DFT results

Within r²SCAN, the (010) surface of Y2TeO6 in P212121 is found to have a γ_surf of 1.32 J/m^2. Within phonons at Γ and the response to a field (r²SCAN+rVV10), CdGa4As4S in R3m is found to have a static dielectric constant used in AMSET of 12.7 and an effective polar optical phonon energy ħω_po of 34 meV. Within r²SCAN+rVV10, CaGd2Te4 in C2/m, #12 is found to have an atomic volume of 35.0 Å3/atom. Within r²SCAN, B20 RhSi in P213 is found to have a magnetic moment per atom of 0.00 μB/atom. Zr3TiN4 in R-3m was studied in isotropic Eliashberg theory in PBEsol, where its superconducting transition temperature from isotropic Eliashberg theory equals 8.6 K. Within Boltzmann equation in r²SCAN+rVV10, Rb2Mg2Te3 in Pnma, #62 (temperature: 300) is found to have an isotropically averaged lattice contribution to the thermal conductivity at 300 K (vdW-corrected r2SCAN) of 0.484 W/m·K, a lowest directional κ_L at 300 K (r2SCAN, phonon BTE) of 0.40 W/m·K, a ratio of largest to smallest principal lattice thermal conductivity at 300 K from the phonon Boltzmann equation at the r²SCAN level of 1.40, a mean relative phonon linewidth at 300 K (BTE, r2SCAN) of 5.26 % and a Wigner coherence term as a fraction of the total lattice thermal conductivity at 300 K (r2SCAN, Boltzmann transport) of 29.83 %. The (110) surface of HgCdPCl in Pna21 was studied in r²SCAN+rVV10, where its γ_surf equals 0.45 J/m^2. Within r²SCAN, Ti5Sn3O in P63/mcm, #193 is found to have a ρ_calc of 6.78 g/cm³, an E_hull (compound itself excluded from the hull) of 13 meV per atom, a cohesive energy of 4.93 eV atom⁻¹ and a total DOS at the Fermi energy of 0.61 per eV per atom. Within r²SCAN+rVV10, TlSr4O5 in I4/m is found to have a spectral width of the transparent region above the lowest plasmon frequency of 0.53 eV, a spectral width of the hyperbolic region of 0.91 eV, a metric chroma (C*) of 12, a perceptual lightness L* of 55, a red–green coordinate a* of -8 and a yellowness (b*) of 9. Within HSE06, on the structure from r²SCAN+rVV10, CdSiAsP in Cc, #9 is found to have an optical dielectric constant ε_∞ calculated with HSE06 of 9.72. Ti6ON2 in Pnnm, #58 was studied in phonons alone in PBEsol, at 300 K, where its electronic mean free path ℓ at T = 300 K equals 6.7 nm. Mg3Al2Se6 in R-3m was studied in r²SCAN+rVV10, where its ρ_calc equals 4.01 g/cm³, its E_hull (compound itself excluded from the hull) equals 13 meV per atom and its cohesive energy equals 3.91 eV atom⁻¹. Within r²SCAN, the (210) face of TiPtSi in Pnma, #62 is found to have a γ_surf of 1.89 J/m^2. LaSbS3 in P21/c, #14 was studied in HSE, where its calculated E_g^dir equals 2.51 eV. ordered MgSe0.5S0.5 in P-4m2, #115 (temperature: 300) was studied in GGA-PBEsol, where its lattice thermal conductivity κ_l parallel to c at T = 300 K from Boltzmann transport calculations with the PBEsol functional equals 12.67 W/m·K. Na2ZnO2 in P21/c, #14 was studied in TASK, where its calculated difference between the minimum direct gap and the fundamental gap with the TASK functional equals 0.00 eV. Sc3Fe7B2 in R-3m was studied in r²SCAN+DMFT at 600 K with a fixed double counting, paramagnetic, from the conductivity under 0.5 eV, where its DMFT plasma frequency from the optical conductivity below 0.5 eV equals 4.43 eV. Within vdW-DF3-opt2, GaGeSe in R-3m is found to have a formation energy of -0.36 eV atom⁻¹. TiGeTe4 in Cmc21, #36 (temperature: 300) was studied in HSE06+D3, where its phonon thermal conductivity along c at 300 K from Boltzmann transport calculations with the HSE06 hybrid functional equals 3.30 W/m·K. Within G0W0 with spin-orbit coupling, CsSH in I4/m, #87 is found to have a calculated band gap E_g of 6.03 eV. CuAlTe2 in I-42d was studied in r²SCAN+rVV10 with independent particles and HSE06's gap, at long wavelengths, where its long-wavelength birefringence in the independent-particle approximation equals 0.011 and its static refractive index in the independent-particle approximation equals 2.83. As measured, CuAlTe2 (I-42d) has a refractive index of 3.3 (chalcopyrite). Within r²SCAN, BaZnSb2 in Pnma is found to have a ρ_calc of 6.03 g/cm³, an E_hull (compound itself excluded from the hull) of 1 meV per atom, a cohesive energy of 2.90 eV atom⁻¹ and a total DOS at the Fermi energy of 0.076 per eV per atom. In the lab, BaZnSb2 (SrZnBi2 type, I4/mmm) shows a density of 6.12 g/cm³ (single crystal, X-ray density, X-ray diffraction). Within r²SCAN, Sr2PdCd3 in Cm, #8 is found to have a ρ_calc of 6.34 g/cm³, an E_hull (compound itself excluded from the hull) of 41 meV per atom and a total DOS at the Fermi energy of 0.67 per eV per atom. Within r²SCAN+DMFT at 600 K, Al2Ti7O15 in C2/m is found to have a relative change in ρ at one-tenth of the assumed scattering rate of 65 %.